We ran DFT-r2SCAN on the wurtzite BP (11-20) surface and found that its surface energy is 1.73 J/m².